Task: estimate the DFT-HSE06 result for indium-site lead in tetragonal InO [I4/mmm, tetragonal] (25% Pb doping).
Answer: theoretical widest gap near the Fermi level 0.402 eV and theoretical gap between filled and empty levels 0.000 eV

Task: estimate the DD-r2SCANH result for rhombohedral Gd4Sr3O9 [R3, rhombohedral].
Answer: theoretical widest gap near the Fermi level 5.497 eV, theoretical gap between filled and empty levels 5.497 eV and largest spin moment on one atom 6.944 μB